Calculations on AgF4Y in P4/mmm, #123 with LAK yield a formation energy per atom of -3.5 eV atom⁻¹.
Calculations on AuCuIn2Sn4 in P3m1, #156 with BEEF-vdW yield a formation energy per atom of 0.0 eV atom⁻¹.
Calculations on Ga3In3Se4Te2 in Cm, #8 with r²SCAN+D3(BJ) yield a formation energy per atom of -0.6 eV atom⁻¹.
Calculations on Ba2BiO9Pb2Sc in Cmmm, #65 with GGA-PBEsol yield a formation energy per atom of -1.9 eV atom⁻¹.
With GGA-PBEsol, we obtain for AlBGaSb3 in Cc, #9 (P1 order with 71% unlike pairs) a formation energy per atom of 0.1 eV atom⁻¹.
Calculations on Ti5WCu4 in P4/mmm with MACE-MPA-0 (machine-learned potential) yield a formation energy per atom of -0.1 eV atom⁻¹.
With OFR2, we obtain for C2Mg2NbZr3 in P-6m2, #187 (remark: doubtful: it includes the strain energy of another functional's geometry) a formation energy per atom of -0.5 eV atom⁻¹.
Calculations on Ir2MgO6 in Cmmm, #65 with N12 yield a formation energy per atom of -1.1 eV atom⁻¹.
Calculations on Ag2MgSSe3Si in Cm, #8 with DFT-LDA (remark: doubtful: it includes the strain energy of another functional's geometry) yield a formation energy per atom of -0.5 eV atom⁻¹.
Calculations on As2InZn2 in I4/mmm, #139 with HSE yield a formation energy per atom of -0.1 eV atom⁻¹.
With r²SCAN, we obtain for A15 GeV3 a formation energy per atom of -0.4 eV atom⁻¹. As measured, GeV3 (Pm-3n) has a formation enthalpy of -141.2 kJ/mol, or -0.3659 eV/atom (cubic, 298 K).
Calculations on Hg3Se5TeZn3 in P3m1, #156 with DFT-LDA yield a formation energy per atom of -0.3 eV atom⁻¹.
Calculations on CGaRu2Y in Cmcm, #63 with HSE yield a formation energy per atom of -0.5 eV atom⁻¹.
With r²SCAN+SOC, we obtain for Al7Lu3 in Cmmm, #65 a formation energy per atom of -0.3 eV atom⁻¹.
With BLYP, we obtain for O6PbSc2Zr in R3, #146 (remark: doubtful: it includes the strain energy of another functional's geometry) a formation energy per atom of -3.2 eV atom⁻¹.
Calculations on Ag3HfNaS4 in Ima2, #46 with r²SCAN yield a formation energy per atom of -0.8 eV atom⁻¹.
With SevenNet-l3i5 (machine-learned potential), we obtain for Sb4Te3 in R-3m, #166 a formation energy per atom of -0.1 eV atom⁻¹.
With rMS-RPBEl, we obtain for CuGaMgTi in Pmmm, #47 a formation energy per atom of -0.2 eV atom⁻¹.
With GGA-PBEsol, we obtain for Re2GaC in C2/m a formation energy per atom of 0.3 eV atom⁻¹.
With RPA@r²SCAN, we obtain for wurtzite magnesium telluride a formation energy per atom of -1.1 eV atom⁻¹. As measured, it has a formation enthalpy of -209.3 kJ/mol (wurtzite, 298 K).
Calculations on BaMn2F6 in P-31m with HSE yield a formation energy per atom of -3.3 eV atom⁻¹.
Calculations on B2CoIrSc in I-4m2, #119 with MACE-MPA-0 (machine-learned potential) yield a formation energy per atom of -0.6 eV atom⁻¹.
With rev-vdW-DF2, we obtain for As2S2Se in R3m a formation energy per atom of -0.2 eV atom⁻¹.
With SCAN+rVV10, we obtain for MgPbS2 in I-42d, #122 a formation energy per atom of -1.0 eV atom⁻¹.